{"compound": "Pb2SbNbO6", "space_group": "Amm2, orthorhombic", "system": "(001) biaxial strain, ε = +1.6%", "method": "SevenNet-0 (machine-learned potential)", "volume per atom [Å^3/atom]": 17.2}